Calculated properties

Na₂Si₂O₅ with an amorphous structure, reaction Si-O + HF → Si-F + H-O of one molecule with one Si-O bond, at one 1.61 Å bond picked as typical, with the attacked Si bonded to 4 O, and the leaving O to 2 Si at an angle of 162° to the bond, with the molecule beside it, before it reacts
functional: r2SCAN+rVV10
remark: a learned potential made the glass; other bonds change too
Bader charge of the attacked Si: 3.26 e
Bader charge of the leaving O: -1.64 e
Bader charge of the molecule's F: -0.81 e
Bader charge of the transferred H: 0.76 e